Compound & Symmetry & Case & Theory & Remark & Net spin on the atom (in its Voronoi cell) [electrons] \\
\hline
diamond cubic Si & Fd-3m & Fe on Si's site, charge 0, spin 2, about Cs symmetry, nucleus: Si with 3 Si at 2.34 to 2.36 Å and 1 Fe at 2.44 Å, 2.44 Å from the atom with the most spin & DD-PBE0 on HSE06 geometries & - & -0.035 \\
4H-SiC & P63mc, no. 186 & complex of a F interstitial and a Si-site vacancy, 4H polytype, charge 0, spin 3/2, on the hexagonal site of Si, about Cs symmetry, nucleus: C with 4 Si at 1.87 to 1.90 Å, 2.87 Å from the atom with the most spin, mean of 2 alike & r2SCAN on HSE06 geometries & a state with opposed spins is lower; not HSE06's ground state & 0.042 \\
monoclinic HfO2 & P21/c, no. 14 & complex of an O-site vacancy and Hf-site Mg, charge +1, spin 1/2, on the O site with 3 Hf at a mean 2.08 Å, about C1 symmetry, nucleus: Hf with 7 O at 2.08 to 2.29 Å, 3.88 Å from the atom with the most spin & DD-PBE0 on HSE06 geometries & this charge is never the stable one & -0.002 \\